First-principles data

| crystal | case | theory | remark | result |
|---|---|---|---|---|
| the reaction AlH(N(CH3)3)* → AlH* + N(CH3)3* on Ru(0001) | - | rev-vdW-DF2 | this method puts whole depositions too far uphill | surface reaction energy ΔE, each adsorbate in its own cell 0.45 eV |
| β-Si$_3$N$_4$(0001) bearing 6.0 NH$_2$ groups and 6.0 NH groups per nm² | reaction N-SiH2(NEt2)* + NH3 → N-SiH2(NH2)* + HNEt2 (co-reactant's ligand exchange; following N-H* + SiH2(NEt2)2 → N-SiH2(NEt2)* + HNEt2; the grafted Si is bonded to one NH of the surface), slab model with a 1.50 nm² lateral cell | RPBE//r²SCAN+rVV10 | not checked against measurements | reactant adsorption energy (negative if bound) 0.14 eV; E(separated products) − E(separated reactants) -0.36 eV; E$_{rxn}$ with the gaseous product still adsorbed, relative to the separated reactants -0.18 eV; ΔE$_{des}$ of the gaseous product -0.18 eV |